Simulation summary

Task: estimate the ωB97M-V//r2SCAN+rVV10 result for MoO2Cl2 adsorbed on a full inhibitor layer of acetic acid (bound by AcOH + OH* → C2H3O2* + H2O; 3.4 per nm²) on a-SiO2 slab with 4.1 surface OH per nm² (1.45 nm² cell) (remark: not checked against measurements; one patch of a glass that a learned potential made; the slab has a lower form).
Answer: molecular adsorption energy (negative if bound) -0.81 eV

Task: estimate the LC-ωPBE-D3(BJ)/SMD//B3LYP-D4 result for aqueous In-N scission with H3PO4 as the etching species (In(OH)2(H2O)-NHIn(OH)2(H2O) cluster for InN) (3 further explicit waters, etchant at 1 mol/L, a path on which the metal first binds the new group) (remark: this method missed its lab check; includes the metal's uptake of water; the metal may hold too few waters; forms with a further bridge, which can be much lower, were left out).
Answer: Gibbs energy of the product complex relative to the separated reactants (25 °C) -79.2 kJ/mol

Q: What does r²SCAN give for an O atom (bonded to 1 In and 2 Ga; 2.96 Å from the defect) at interstitial H (charge -1; as a hydroxyl; nearest metals Zn at 2.5 Å, Ga at 2.7 Å, In at 2.9 Å, Ga at 3.3 Å and Ga at 3.6 Å) in underdense amorphous InGaZnO4 of density 5.24 g/cm³ (remark: such values missed their lab check; a learned potential made the glass; metals trap two of the electrons, and in HSE06 such forms are almost never as stable as charge +1; includes a lasting rearrangement of the glass)?
A: The quadrupole coupling C_Q of ¹⁷O is 5.81 MHz and the field-gradient asymmetry η is 0.42.

Q: What does ωB97M-V//ωB97X-D3(BJ) give for the gas-phase ligand-exchange reaction Co(CH2CHCH2)(CO)3 + SiH3N(CH3)2 → Co(N(CH3)2)(CO)3 + SiH3CH2CHCH2 (remark: not checked against measurements)?
A: The activation enthalpy at 298 K (from separated reactants, triplet path) is 161.1 kJ/mol.

Q: What does HISS give for an O vacancy near the interface of amorphous SiO2 on amorphous InGaZnO4 (model 2) (1.8 Å into the amorphous SiO2 from interface 1, total charge +1, reaction: among the atoms of Si-H-Si, a step that breaks In-O, In-O, Zn-O, O-Si and Si-H and forms In-O, In-O, Si-Si and O-H) (remark: one path at one site in one model; a more direct path may be much lower; more than one step, with one saddle converged; not checked against measurements)?
A: The forward barrier is 3.86 eV.

Q: What does r²SCAN give for Si3Ge:In (P-4m2, 4.17% of Si sites, [In] = 1.5×10²¹ cm⁻³) (ordered alloy, periodic array of neutral dopants, site beside 2 Si and 2 Ge, at the undoped r2SCAN lattice, site symmetry mm2) (remark: not checked against measurements; another form is close in energy, and other methods may prefer it)?
A: The change from spin-orbit coupling in the Fermi level's depth in the band (undoped host with as many holes in rigid bands) is 0.037 eV.

Q: What does HSE06 ΔSCF on r2SCAN geometries give for La substituting for Sr (La(Sr)) in tetragonal strontium titanate (charge +1, atom: O with 2 Ti at 1.96 to 1.99 Å, 1 La at 2.58 Å and 3 Sr at 2.73 to 2.97 Å, 2.6 Å from the defect) (remark: such values missed their lab check)?
A: The core-level O 1s binding-energy shift (relative to the same site in the perfect crystal) is 0.06 eV and the core-level O 1s binding-energy shift (relative to the mean over O's sites in the perfect crystal) is 0.05 eV.

Q: What does r2SCAN + dilute-defect thermodynamics give for Al vacancy in Pt2Al3 (space group P-3m1) (the 2d Al site) (remark: not checked against measurements)?
A: The effective formation energy at low temperature (stoichiometric crystal) is 2.17 eV.